Calculated properties

Calculations on orthorhombic MnNiGe in Pnma with r²SCAN yield a max. atomic moment of 3.53 Bohr magnetons, a Js of 0.98 T, a spin polarization ratio at the Fermi energy (absolute value) of 3 % and an energetic preference for ferromagnetism over the lowest-lying alternative ordering of 6 meV per magnetic atom.